DFT (PBE) predicts that AuAgMg2 (#123) (remark: doubtful: the cell and its end members may not have kept one structure) has an alloy formation enthalpy from the Pm-3m parent compounds MgAg and MgAu of -4.826 meV atom⁻¹.